DFT results

Ni$_7$Sn (Fm-3m, no. 225) by DFT (r2SCAN) → interband ε2 (3 eV) 9.7, interband ε2 (5 eV) 7.3
Bi14O20(SO4) (Cm) by hybrid DFT (HSE06) → computed least direct gap 3.95 eV, computed band gap with spin-orbit coupling 3.56 eV, computed least direct gap with spin-orbit coupling 3.59 eV